Calculated properties

Pd₅Re in Cmmm, orthorhombic (+2.4% (001) biaxial strain) was studied in optB88-vdW, where its DOS within ~0.2 eV of EF equals 0.950 states/eV per atom.
Within r2SCAN meta-GGA, CrGeV₆ in Pm3̄, cubic (under uniaxial strain of +2.4% in the [001] direction, other dimensions fixed) is found to have a calculated energy gap of 0.0 eV.